First-principles data

1. water-solvated [Ag(C<sub>2</sub>H<sub>4</sub>NO<sub>2</sub>)(H<sub>2</sub>O)<sub>3</sub>] complex, distorted seesaw, singlet, ligand bound by 1 amine N; ligand, in any protonation state: glycinate: ωB97M-V/SMD//B3LYP-D4 with no outer waters WBI(Ag–N_amine) 0.27, WBI_min(Ag–OH2) 0.04, largest Ag–O(water) Wiberg bond index 0.15
2. aqueous species Ag(C<sub>2</sub>H<sub>7</sub>NO)(H<sub>2</sub>O)⁺, distorted T-shaped, singlet, ligand bound by 1 alcohol OH and 1 amine N, protonated at coordinated alcohol O; ligand, in any protonation state: ethanolamine: ωB97M-V/SMD//B3LYP-D4 with no outer waters WBI(Ag–N_amine) 0.28, Wiberg bond order from Ag to the ligand's alcohol OH 0.04, Wiberg index of the silver–water bond 0.17